formula & symmetry & case & functional & remark & calculated direct gap E_g,dir [eV] & experimental value \\
\hline
AuAlSe2 & R-3m, No. 166 & - & r2SCAN meta-GGA & - & 2.052 & - \\
Cs2Ag3H5 & C2/m, No. 12 & at the lattice parameters of Cs2Na3H5 & DFT (PBEsol) & - & 1.107 & - \\
TiSiO4 & I-4, No. 82 & -1.5% biaxial strain parallel to (001) & HSE06 hybrid DFT & doubtful: the result may owe much to the strain of another method's geometry & 6.157 & - \\
SnWMoS6 & Cm & - & DFT-LDA & - & 0.491 & - \\
SrAgSCl & P4/nmm, No. 129 & -1.2% [001] uniaxial strain & r2SCAN meta-GGA & - & 1.661 & - \\
Na2HgSiS4 & I-42m & -4.5% uniaxial strain along [110], other dimensions held & r2SCAN meta-GGA & - & 2.068 & - \\
AgTlI4 & I-4, No. 82 & at 3 GPa & HISS & - & 1.639 & - \\
ordered Ge0.25Si0.75 & P-6m2, No. 187 & - & rMS-RPBEl & - & 1.098 & - \\
Ag2ScBO4 & I-4, No. 82 & - & DFT (PBEsol) & - & 1.318 & - \\
AgCuCdSnTe4 & I-4 & - & HSE06 hybrid DFT & - & 0.578 & - \\
NaBiF6 & P312, No. 149 & - & HISS & - & 6.883 & - \\
β-Ga2Se3 & Cc, No. 9 & ε_biax = +4.5% in the (010) plane, all other strains zero & DFT (PBEsol) & - & 0.934 & unstrained Ga2Se3 (β, Cc): band gap = 1.98 eV (300 K, electrical) \\